Computed values

We ran r2SCAN on La2Mg4RhIr (Amm2) and found that its ωp is 3.12 eV, its Fermi-surface rms average of vF is 3.61 ×10⁵ m/s, its resistivity–mean free path product (ρλ) is 20.1 ×10⁻¹⁶ Ω m², its minimum plasma frequency is 2.14 eV, its largest principal plasma frequency is 3.79 eV and its resistivity × MFP along the best axis is 13.9 ×10⁻¹⁶ Ω m². We ran r2SCAN on RbNi(CN)2Br (I4/mmm) and found that its effective hole mass parallel to the ab plane is 10 m_e and its mh* (∥ c) is 0.54 m_e. When lead sesquioxide (Pnma) is calculated with r2SCAN, the a-axis electron effective mass is 1.6 m_e, the c-axis electron effective mass is 2.2 m_e and the electron effective mass me* along the b direction is 2.6 m_e. When CrSnGeO6 (P42nm) is calculated with HSE06, the calculated band gap is 2.01 eV. We ran r2SCAN on lithium gallium hydride (Cmcm) and found that its calculated minimum direct band gap is 5.61 eV. We ran r2SCAN on ScRuIrGa (F-43m) and found that its cell volume per atom is 14.9 Å³/atom. When BaInBi (Pnma) is calculated with r²SCAN+rVV10, the In quadrupolar coupling constant CQ (absolute value) is 116 MHz, the highest nuclear quadrupole resonance frequency of indium is 19.3 MHz, the principal EFG component Vzz at the Bi site is -30.6 ×10²¹ V/m², the EFG asymmetry parameter η at the Bi site is 0.81, the Bi quadrupolar coupling constant CQ (absolute value) is 312 MHz and the highest nuclear quadrupole resonance frequency of bismuth is 49.1 MHz. When ZrMn6Sn4Ge2 (P6/mmm) is calculated with r2SCAN, the Mn quadrupolar coupling constant CQ (absolute value) is 34.2 MHz, the highest nuclear quadrupole resonance frequency of manganese is 9.40 MHz, the principal EFG component Vzz at the Ge site is -7.91 ×10²¹ V/m², the EFG asymmetry parameter η at the Ge site is 0.00, the Ge quadrupolar coupling constant CQ (absolute value) is 37.5 MHz and the highest nuclear quadrupole resonance frequency of germanium is 6.24 MHz.